- Si dangling bond back-bonded to three C atoms near the Al2O3/4H-SiC(0001) interface, 0.9 Å into the 4H-SiC from interface 1, the Si face, (0001), of 4H-SiC against Al2O3, total charge -1, reaction: among the atoms of Si-H + H in a bond of the channel, a step that breaks C-H, Si-H, O-Al and Al-O and forms Si-C, Si-H, O-Al, Al-O, Al-H, Al-O, O-Al and Al-H: hybrid DFT (HSE06) (remark: one path at one site in one model; a more direct path may be much lower; more than one step, with one saddle converged; not checked against measurements) energy of the transition state relative to the neutral dangling bond alone, H2 in the gas and an electron at the conduction edge of 4H-SiC 2.41 eV